Calculated properties

PBEsol on HSE06 geometries predicts that Ge on Si's site next to Zn on Si's site in diamond cubic Si (Fd-3m) (charge -1, spin 1/2, about Cs symmetry, nucleus: Si with 4 Si at 2.35 to 2.36 Å, 3.81 Å from the atom with the most spin) (remark: sensitive to the k-mesh; the isotropic part lacks core polarization) has an isotropic hyperfine interaction with the ²⁹Si nucleus of -12.6 MHz and an anisotropic ²⁹Si hyperfine constant b (A∥ = a + 2b) of -3.94 MHz.